{"formula": "hexagonal AsITa", "sg": "P-6m2", "xc": "PET-OMat-S (machine-learned potential)", "remark": "doubtful: it includes the strain energy of another functional's geometry", "formation energy [eV/atom]": -0.01}